Calculated properties

Q: What does r2SCAN give for the (201̄) facet of hafnium nickel silicide (Hf₂Ni₂Si₃) (space group #12) (spin-restricted)?
A: The E_surf is 1.69 J/m².

Task: estimate the r2SCAN result for the (201) facet of Fe₁₄CoAl intermetallic (space group #65).
Answer: E_surf 2.58 J/m²

Q: What does r2SCAN give for the KSrBAs₂O₈ (100) surface (space group #9)?
A: The E_surf is 0.55 J/m².

Task: estimate the r2SCAN result for the (110) facet of Li₂Cu₃ intermetallic (space group #139).
Answer: E_surf 1.01 J/m²

Q: What does r2SCAN give for the (111) facet of ScAgSn₂ intermetallic (space group #123)?
A: The E_surf is 0.62 J/m².

Q: What does r2SCAN+rVV10 give for the (312̄) facet of potassium lead sulfide (KPb₄S₅) (space group #12)?
A: The E_surf is 0.33 J/m².

Q: What does r2SCAN give for the MgCu2-type ScFe₂ (211) surface?
A: The E_surf is 2.10 J/m².

Task: estimate the r2SCAN result for the (311̄) facet of titanium tungsten carbide (Ti₂W₂C₃) (space group #12).
Answer: E_surf 1.99 J/m²

Q: What does r2SCAN+rVV10 give for the (112̄0) facet of Zr₆MnBi₂ intermetallic (space group #189)?
A: The E_surf is 1.54 J/m².

Q: What does r2SCAN give for the (20-21) surface of CaIn2P2 (space group P63/mmc) (remark: may be polar)?
A: The E_surf is 0.84 J/m².

Task: estimate the r2SCAN+U result for the (100) facet of lanthanum manganese indium oxide (LaMnInO₅) (space group #55).
Answer: E_surf 1.26 J/m²

Q: What does r2SCAN give for the (221) facet of HoIn₃ intermetallic (space group #221)?
A: The E_surf is 0.87 J/m².

Q: What does r2SCAN+rVV10 give for the In₄SbS₈ (201̄) surface (space group #8)?
A: The E_surf is 0.35 J/m².

Q: What does r2SCAN give for the (010) surface of Ga5P3Te3 (space group Pmm2)?
A: The E_surf is 0.40 J/m².

Q: What does r2SCAN give for the ZrAl3-type Pd₃In (112) surface (space group #139)?
A: The E_surf is 1.49 J/m².

Q: What does r2SCAN give for the (111) facet of tantalum cobalt nitride (Ta₄Co₂N) (space group #227)?
A: The E_surf is 2.82 J/m².

Task: estimate the r2SCAN result for the (131) surface of Hf4CdZn (space group Cmmm).
Answer: E_surf 1.80 J/m²

Task: estimate the r2SCAN+rVV10 result for the (103) surface of CaB2C2 (space group I4/mcm).
Answer: E_surf 1.69 J/m²

Q: What does r2SCAN+rVV10 give for the AgCuZnSnTe₄ (211) surface (space group #82)?
A: The E_surf is 0.47 J/m².

Q: What does r2SCAN give for the (011̄5) facet of niobium vanadium carbide (Nb₂VC₂) (space group #166)?
A: The E_surf is 2.04 J/m².

Q: What does r2SCAN give for the chalcopyrite BeSiAs₂ (100) surface?
A: The E_surf is 1.11 J/m².

Task: estimate the r2SCAN result for the (10-12) surface of Nb2CH (space group P3m1).
Answer: E_surf 2.26 J/m²

Task: estimate the r2SCAN result for the (010) surface of Cu2ZnSiTe3S (space group P1).
Answer: E_surf 0.38 J/m²

Q: What does r2SCAN give for the (110) facet of ScHf₂Ga₃ intermetallic (space group #38)?
A: The E_surf is 1.61 J/m².

Q: What does r2SCAN+rVV10 give for the HgAsP (011̄5) surface (space group #160) (remark: may be polar)?
A: The E_surf is 0.52 J/m².

Q: What does r2SCAN give for the (011̄8) facet of Sc₄Zn₃Ga intermetallic (space group #166)?
A: The E_surf is 1.44 J/m².

Task: estimate the r2SCAN result for the (112̄0) facet of Ta₂MnAl₃ intermetallic (space group #194).
Answer: E_surf 2.15 J/m²

Task: estimate the r2SCAN+rVV10 result for the (110) surface of Tl3AlCl6 (space group Cmc21) (remark: perhaps lowered by a distortion).
Answer: E_surf 0.16 J/m²

Task: estimate the r2SCAN result for the (105) facet of BaCdBi₂ intermetallic (space group #139).
Answer: E_surf 0.42 J/m²

Q: What does r2SCAN give for the La₄O₄TeS₂ (101) surface (space group #38) (remark: may be polar)?
A: The E_surf is 0.70 J/m².

Task: estimate the r2SCAN result for the (001) facet of Hf₃Sn intermetallic (space group #139).
Answer: E_surf 1.68 J/m²

Task: estimate the r2SCAN result for the (0001) facet of Pt₃Au₂ intermetallic (space group #166).
Answer: E_surf 0.93 J/m²